At the RPBE on r2SCAN+rVV10 geometries level, a shorted capacitor of polar (Pca21) Hf0.5Zr0.5O2 (001) between W(110) electrodes (8 cation planes thick, ordered alloy, bcc W strained to fit the film, abrupt single-domain model, polarization counted from cubic fluorite, polarized from bottom to top, with one added O atom between cation planes 6 and 7 from the bottom, one per 79 Å², neutral cell) (remark: not checked against measurements; the added atom left the layer that it was put in) shows an incorporation energy of the added O relative to O2 at 0 K, uncorrected of -1.74 eV.